First-principles data

TaFe$_{5}$ [F$\bar{4}$3m, #216]
functional: r²SCAN
volume: 13 Å³ per atom

Ba$_{2}$(PO$_{4}$)I [P2$_{1}$/c, #14]
functional: r²SCAN
volume: 23 Å³ per atom

LiCrSnCl6 [P-31c]
functional: r2SCAN+U
volume: 24 Å³ per atom

NbP$_{4}$O$_{12}$ [C2/c, #15]
functional: r²SCAN
volume: 13 Å³ per atom